First-principles data

Ta3W3Cr2 (Immm), on the lattice of Ta3W3Mo2 by DFT (PBEsol) → density of states within about 0.2 eV of the Fermi level 0.595 states/eV per atom
GaGeBi2 (Fm-3m) by AM05 (remark: doubtful) → density of states within about 0.2 eV of the Fermi level 0.596 states/eV per atom, mean Fermi velocity 9.922 10⁵ m/s
CrRuFe2 (P4/mmm), ε_[110] = +2.4%, uniaxial by DFT (PBEsol) (remark: doubtful) → density of states within about 0.2 eV of the Fermi level 1.162 states/eV per atom, mean Fermi velocity 3.332 10⁵ m/s, spin polarisation near the Fermi level -29.68 %, largest spin moment on one atom 1.350 μB, energy relative to the unstrained cell 7.499 meV/atom, uniaxial stress, positive in tension 8.659 GPa
RbTiBr3 (P6_3/mmc), (11-20) plane strained biaxially by -0.8% by r2SCAN meta-GGA → density of states within about 0.2 eV of the Fermi level 0.491 states/eV per atom
Ta3WC3 (R3m) by TASK → density of states within about 0.2 eV of the Fermi level 0.429 states/eV per atom
Ba2Li6In (P-3m1), ε_[0001] = -1.5%, uniaxial by HISS (remark: doubtful: the k-mesh, or the interpolation on it, may be too coarse) → density of states within about 0.2 eV of the Fermi level 0.492 states/eV per atom, energy relative to the unstrained cell 0.373 meV/atom, uniaxial stress, positive in tension -0.125 GPa
Cs2MoI6 (P-3m1) by PBEsol+SOC → density of states within about 0.2 eV of the Fermi level 0.500 states/eV per atom, largest spin moment on one atom 1.691 μB, largest orbital moment on one atom, in size 0.081 μB
In3GaS4Te2 (Cm), at 1.5 gigapascals by r2SCAN meta-GGA (remark: doubtful: the average over energy may be far from the value at the Fermi level itself, and can even change the other way) → density of states within about 0.2 eV of the Fermi level 0.054 states/eV per atom
Ti4MnMoNi2 (P4/mmm) by DFT-LDA → density of states within about 0.2 eV of the Fermi level 0.793 states/eV per atom
Al2CoSn (P63/mmc) by r2SCAN meta-GGA → density of states within about 0.2 eV of the Fermi level 0.509 states/eV per atom
Ge3Si4C3 (Cm), at 16 GPa by r2SCAN+rVV10 (remark: doubtful: the k-mesh, or the interpolation on it, may be too coarse) → density of states within about 0.2 eV of the Fermi level 0.109 states/eV per atom
NaWF6 (Fm-3m) by BLYP (remark: doubtful: the average over energy may be far from the value at the Fermi level itself, and can even change the other way) → density of states within about 0.2 eV of the Fermi level 1.902 states/eV per atom
Cu2S3 (R-3m) by r2SCAN meta-GGA → density of states within about 0.2 eV of the Fermi level 0.580 states/eV per atom
Hf4AuGeC2 (P-6m2), (0001) plane strained biaxially by +3%, remaining dimensions unchanged by HSE06 hybrid DFT → density of states within about 0.2 eV of the Fermi level 0.395 states/eV per atom, energy relative to the unstrained cell 33.36 meV/atom, mean in-plane stress, positive in tension 10.40 GPa
NbCr3Al2C2 (P3m1), (0001) plane strained biaxially by -2% by HSE06 hybrid DFT (remark: doubtful: the average over energy may be far from the value at the Fermi level itself, and can even change the other way) → density of states within about 0.2 eV of the Fermi level 0.322 states/eV per atom
Gd2B3C2 (Cmmm), +1.5% axial strain along [001] at fixed cross-section by HSEsol → density of states within about 0.2 eV of the Fermi level 0.220 states/eV per atom, spin polarisation near the Fermi level 11.49 %, largest spin moment on one atom 7.066 μB